Calculated properties

At the DFT-r2SCAN level, an interstitial Ru impurity in a-Si:H with hydrogen concentration of 10 at.% (total cell charge +1, mean over cells of the lowest-energy site) (remark: this method missed its lab check; a learned potential made the glass; an electronic state is unsure; charge or spin leaves the guest in some cells) shows a shortest interatomic distance from Ru of 2.10 Å.
At the r²SCAN+rVV10 level, the tetragonal P42/nmc phase of HfO2 with Mo substituting on 12.5% of the cation sublattice, charge-balanced by vacancies on 6.25% of the cation sites (fully relaxed Hf26Mo4O64 supercell, one special quasi-random structure) (remark: the tetragonal cell is distorted, and is tetragonal only on average) shows a ⟨Z*⟩ of Mo of 6.41 e, a ⟨Z*⟩ of Hf of 5.34 e and a ⟨Z*⟩ of O of -2.57 e.
At the DFT-PBEsol level, tungsten [Im-3m] ((110)[001] shear loading, all other σ_ij = 0) (remark: the same calculation in r2SCAN missed its lab check) shows a τ_ideal (true shear stress, first peak) of 29.5 GPa.
At the r²SCAN + Boltzmann transport with a constant mean free path level, Ni12BaB6 [R-3m] (structure optimized with r2SCAN) (remark: this method missed its lab check; the bands' parts of the mean Hall coefficient nearly cancel, so unequal scattering could change even its sign) shows a Hall carrier density at 295 K from the absolute value of the average Hall coefficient of 6.57 ×10²² cm⁻³ and a carrier Hall mobility normalised to a mean free path of 1 nm at 295 K of 0.601 cm²/(V s).
According to HSE06 ΔSCF on r²SCAN geometries, an interstitial N atom (N_i) in baddeleyite-type hafnium oxide (charge +1, atom: Hf with 7 O at 2.05 to 2.30 Å and 1 N at 2.45 Å, 2.4 Å from the defect) (remark: such values missed their lab check, which had only other elements; the frozen core may make Hf's shifts 10 to 20% too large) has a ΔE_B(Hf 4f) relative to the perfect crystal of 0.12 eV.
According to DFT-HSE06, the Σ51 (117)[1-10] symmetric tilt grain boundary in diamond-cubic Ge (remark: not checked against measurements; may depend on the cell's size) has a specific grain boundary energy of 0.509 J/m2.
According to r²SCAN+rVV10//rev-vdW-DF2, the reaction CH2CH(CH2)O* → CH2CH(CH)O* + H* on Mo(321) (remark: the same calculation in rev-vdW-DF2 missed its lab check) has an activation energy (E_a) relative to the adsorbed reactant state of 0.98 eV.
According to PBE0-D3(BJ)//ωB97X-D3(BJ), the gas-phase ion-pair formation e⁻ + MoCp(CO)(NO) → MoCp(NO)⁻ + CO⁺ + e⁻ (remark: not checked against measurements; the double hybrid and the other functionals disagree) has a 0 K thermochemical threshold energy of 14.86 eV.